[RPBE at r²SCAN's lattice] α-quartz silica, Na–C complex (Na(i)–C(Si)), charge +1, C1 symmetry, local vibrational mode: the highest of 5, in a phonon gap (remark: its lab check passed, but had no case like this): harmonic wavenumber = 977 cm-1
[rev-vdW-DF2] hydroxylated monoclinic HfO2(-111), with 2.3 terminal OH and 2.3 bridging OH per nm², band of the antisymmetric C-H stretch of CH3 bonded to C (2 modes per cell) at the reacting site after the step OH* + EtSH → SEt* + H2O, 1.3 nm² cell (remark: such values missed their lab check in r2SCAN+rVV10; the product may have lower forms): harmonic wavenumber (intensity-weighted mean) = 2995 cm-1
[PBEsol at r²SCAN's lattice] silicon (Si), N–Bi complex (N(i)–Bi(Si)), charge +1, Cs symmetry, local vibrational mode: the 3rd highest of 3, mostly of atoms other than the defect's N: harmonic wavenumber (64-site cell, one k-point) = 538 cm-1
[rev-vdW-DF2] β-Si3N4(0001) with 6.0 NH2 and 6.0 NH per nm², band of the symmetric N-H stretch of weakly hydrogen-bonded NH2 bonded to Si (2 modes per cell) at the reacting site before the step N-H* + SiMe2(NMe2)2 → N-SiMe2(NMe2)* + HNMe2, 1.5 nm² cell (remark: such values missed their lab check in r2SCAN+rVV10): harmonic wavenumber (intensity-weighted mean) = 3391 cm-1